DFT results

Mg5IrPd4 in P4/mmm, No. 123
functional: PET-OMAD-S (machine-learned potential)
shear modulus (Hill average): 34.04 GPa
Young's modulus (Hill average): 92.32 GPa
elastic constant C11: 119.8 GPa
elastic constant C12: 106.8 GPa
elastic constant C13: 92.90 GPa
elastic constant C33: 135.7 GPa

SrInSnH in P3m1, No. 156
functional: GGA-PBEsol
shear modulus (Hill average): 27.67 GPa
Young's modulus (Hill average): 67.51 GPa
elastic constant C11: 101.1 GPa
elastic constant C12: 32.39 GPa
elastic constant C13: 19.75 GPa
elastic constant C33: 46.42 GPa